{"formula": "NpEr₂K₂Se₆", "sg": "C2/m", "xc": "r²SCAN+rVV10", "Np-site m_spin magnitude (incl. SOC, excl. 4f moments) [μB]": 2.87}